Calculated properties

r2SCAN+D3(BJ)-ATM predicts that a (001)-oriented VSiO3 surface [C2/c, #15] (thickness t = 5.0 Å) (remark: not the ground state) has a theoretical energy gap of 0.49 eV.
DFT-LDA gives the (10-11) face of Mg-Y-Cu compound Mg4YCu2 [R-3m, #166] (thickness t = 12.2 Å) a theoretical energy gap of 0.00 eV.
OFR2 gives Sr3BaPBr5 [Imm2, #44] a theoretical energy gap of 2.05 eV.
HSE06 hybrid DFT gives the (11-20) surface of BaIrAlO6 [P312] (5.1 Å film) a theoretical energy gap of 2.16 eV.
PBE0 gives cesium rubidium lithium antimonide (CsRb3Li2Sb2) [Pm, #6] a theoretical energy gap of 1.96 eV.
HSE06 hybrid DFT gives the (010) face of lead cadmium sulfide (PbCd3S4) [Cm, #8] (thickness t = 10.5 Å) a theoretical energy gap of 2.31 eV.
HSE06+D3 predicts that Na2TeI6 [R-3] has a theoretical energy gap of 2.74 eV.
DFT-LDA gives the (100) face of nickel tin antimonide (Ni3Sn2Sb) [Cmcm, #63] (thickness t = 5.9 Å) a theoretical energy gap of 0.00 eV.
HSE06 hybrid DFT gives the (11-20) face of hafnium zirconium titanium nitride (HfZrTi2N4) [R-3m, #166] (thickness t = 6.2 Å) a theoretical energy gap of 0.00 eV.
HSE06 hybrid DFT gives the (101) face of tantalum niobium silicide (TaNb4Si3) [I4/mcm, #140] (thickness t = 9.0 Å) a theoretical energy gap of 0.00 eV.
DD-r2SCANH predicts that cesium indium fluoride (CsInF3) [R-3, #148] has a theoretical energy gap of 5.49 eV.
TM predicts that Ca2ZnNBi [P4/mmm, #123] has a theoretical energy gap of 0.00 eV.
HSE06 hybrid DFT gives Ba2Ag3Se2S2 [I4/mmm] a theoretical energy gap of 0.00 eV.
HSE06 hybrid DFT gives La4SbSe2S [Imma, #74] a theoretical energy gap of 0.00 eV.
OFR2 gives the (001) face of Ca-Pt-In compound Ca8PtIn2 [C2/m, #12] (thickness t = 20.2 Å) a theoretical energy gap of 0.00 eV.
HSE06 hybrid DFT gives a (110)-oriented TbBa2SbO6 surface [Fm-3m, #225] (thickness t = 6.0 Å) a theoretical energy gap of 3.06 eV.
r2SCAN meta-GGA predicts that a (100) film of MgHfZn (about 8 Å thick, with In for the outermost Mg) has a theoretical energy gap of 0.00 eV.
DFT (PBEsol) gives TlLaSeTe [R3m, #160] a theoretical energy gap of 1.14 eV.
HSE06 hybrid DFT predicts that zirconium titanium antimonide (ZrTi6Sb6) [P6/mmm, #191] has a theoretical energy gap of 0.00 eV.
optPBE-vdW predicts that the (11-20) face of Zr-Au-Ga compound ZrAuGa [P63mc, #186] (thickness t = 6.5 Å) has a theoretical energy gap of 0.00 eV.
HSE06 hybrid DFT predicts that AgNO3 (lunar caustic) [P21212, #18] has a theoretical energy gap of 3.94 eV.
DFT (PBEsol) predicts that Ta2TeSe2 [Pm] has a theoretical energy gap of 0.00 eV.
HSE06 hybrid DFT predicts that scandium nitride (Sc6N5) [C2/m, #12] has a theoretical energy gap of 0.00 eV.
HISS gives a slab model of the (100) surface of BaAl2S4 (barium aluminum sulfide) (thickness ≈ 8 Å, indices referred to the ordered cell, Te substituted for the outermost S) a theoretical energy gap of 3.73 eV.